| Formula | Space group | Method | Result |
|---|---|---|---|
| HgPdS2 (mercury palladium sulfide) | C2/m, #12 | r²SCAN+rVV10 | mean atomic volume 20.9 Å3/atom |
| chalcopyrite zinc tin diphosphide | I-42d, #122 | r²SCANh | mean atomic volume 22.5 Å3/atom |
| TiVF6 (titanium vanadium fluoride) | R-3, #148 | r²SCANh | theoretical direct band gap 1.23 eV; ρ 3.17 g/cm³ |
| CsRbO (cesium rubidium oxide) | R-3m, #166 | vdW-DF3-opt2 | theoretical direct band gap 1.47 eV |
| Cs2CoI4 (cesium cobalt iodide) | Pnma, #62 | DFT (r2SCAN) | formation enthalpy -1.20 eV/atom |
| KSbO2 | C2/c, #15 | hybrid DFT (HSE06) | theoretical direct band gap 2.93 eV |
| Ba2Pt3O8 (barium platinum oxide) | C2/m, #12 | r²SCAN+rVV10 | magnetic moment 0.00 Bohr magnetons per atom |
| Na2W4O13 (sodium tetratungstate) | Fmm2, #42 | r²SCAN+U | ρ 6.90 g/cm³; formation energy with respect to competing phases 51 meV/atom |
| SrLa3FeN4 | P4/nmm | DFT (r2SCAN) | ρ 6.20 g/cm³; formation energy with respect to competing phases 27 meV/atom; cohesive energy of the solid 5.35 eV/atom; electronic DOS g(EF) 0.16 per eV per atom |
| Bi2O2(TeO3) | Cm, #8 | r²SCANh | magnetic moment 0.00 Bohr magnetons per atom |
| Ti3Te (titanium telluride) | I4/mcm, #140 | DFT (r2SCAN) | G-modulus 40.7 GPa; E-modulus 109 GPa |
| BiB2O4Br | P-1 | DFT (r2SCAN) | ρ 5.28 g/cm³; formation energy with respect to competing phases 57 meV/atom; cohesive energy of the solid 5.43 eV/atom |